[r²SCAN+D3(BJ)] Li2CdPbBr6 (space group R3, #146) (remark: doubtful: it includes the strain energy of another functional's geometry): formation energy = -1.48 eV/atom
[r²SCAN+D4] CuBS2 (space group I-42d, #122): formation energy = -0.52 eV/atom
[r²SCAN+SOC] AuAgIn2 (space group Pm) (remark: doubtful: it includes the strain energy of another functional's geometry): formation energy = -0.14 eV/atom
[vdW-DF] CuAgGaAlO4 (space group I-4, #82): formation energy = -1.66 eV/atom
[MACE-MPA-0 (machine-learned potential)] CdMnSe2 (space group Pmm2, #25) (remark: not the ground state): formation energy = -0.53 eV/atom
[PET-MAD-S 1.6 (machine-learned potential)] C3Ge2Si (space group Imm2, #44): formation energy = 0.52 eV/atom
[r2SCAN] CaZr2Pt2 (space group I4/mmm, #139): formation energy = -0.93 eV/atom
[LDA] CaAu5 (space group F-43m, #216) (remark: doubtful: it includes the strain energy of another functional's geometry): formation energy = -0.39 eV/atom
[r²SCAN+rVV10] ScAg2In4 (space group P4/mmm, #123): formation energy = -0.25 eV/atom
[PET-OMat-S (machine-learned potential)] Ti2WCu (space group P4/mmm): formation energy = -0.07 eV/atom
[r2SCAN] Ge2N2O (space group Cmc21): formation energy = -0.66 eV/atom
[r2SCAN] YAlSi2 (space group P-3m1, #164): formation energy = -0.50 eV/atom
[PBEsol] Mg5HgSe4Te2 (space group P3m1, #156): formation energy = -0.91 eV/atom
[MS1] HfTiMoNi (space group F-43m): formation energy = -0.26 eV/atom
[LDA] KInGe2O6 (space group C2/c): formation energy = -2.06 eV/atom
[PET-OMat-S (machine-learned potential)] Ca2PtInN (space group P4/mmm, #123): formation energy = -0.55 eV/atom